According to rev-vdW-DF2, a neutral sulfur vacancy (V_{S}) in Sr2Pb2O3S (space group Fmm2, orthorhombic) (32-atom supercell, elemental reference states) has a formation energy of 3.13 eV.